free-standing wz-ZnO(0001) (bulk space group P6_3mc, thickness of 6 cation layers), cell: 2×2, cell area: 36 Å², adsorbates per cell: 4 × (Cl⁻ on positive face + H⁺ on negative face) / LDA on r2SCAN+rVV10 geometries (remark: not checked against measurements; some molecules are loosely bound and turn easily; sensitive to the arrangement of H) / vacuum level offset ΔE_vac (positive polar face minus negative polar face) 3.06 eV
substrate-free ZrO2 film with a thickness of 8 cation layers, cut parallel to the (011) plane of the polar Pca21 crystal, polar c axis, 1×2 supercell, 1 F⁻ adsorbed on the positive surface and as many O replaced by F on the negative surface per 76 Å² cell / r2SCAN on r2SCAN+rVV10 geometries (remark: not checked against measurements; it may have no barrier to the lower form; only metastable) / vacuum level offset ΔE_vac (positive polar face minus negative polar face) -0.10 eV